Computed values

Bi3Ca2Lu3 (P6_3/mcm) | DFT-r2SCAN | volume per atom: 28 A^3/atom
KSe4Tb (P4/nbm) | DFT-PBE (remark: 4f moments left out) | magnetic moment per atom: 0.0 μB per atom
Sr2CaWO6 (P21/c) | DFT-r2SCAN | E_form: -3.1 eV per atom
CaCl2F8 (P4/mcc) | DFT-r2SCAN | computed E_g (direct): 3.93 eV